With DFT-r2SCAN, we obtain for CaGaAlSi$_2$ [P3m1] a formation energy of -0.31 eV/atom.
With DFT-r2SCAN, we obtain for Ru$_3$Sn$_7$ [Im$\bar{3}$m] a formation energy of -0.17 eV/atom.
Calculations on Ca2AgReO6 [P21/c] with DFT-r2SCAN yield a formation energy of -2.21 eV/atom.
With DFT-PBEsol, we obtain for KPtSi [Pnma] a formation energy of -0.37 eV/atom.
With DFT-r2SCAN, we obtain for LiIr [Pm$\bar{3}$m] a formation energy of 0.18 eV/atom.
With r2SCAN+rVV10, we obtain for Li$_5$Hg$_2$Bi$_5$ [I4mm] a formation energy of -0.33 eV/atom.
Calculations on Ba$_3$Nb$_6$Si$_4$O$_{26}$ [P31m] with DFT-r2SCAN yield a formation energy of -3.11 eV/atom.
With DFT-r2SCAN, we obtain for Lu$_2$ThS [R$\bar{3}$m] a formation energy of -1.01 eV/atom.